DFT results

When Sr$_{2}$Pt$_{4}$CuAl$_{3}$ intermetallic [P$\bar{4}$m2, No. 115] is calculated with r²SCAN, the D(E) averaged from about 0.4 eV below to about 0.4 eV above E$_{F}$ is 0.425 states/eV per atom.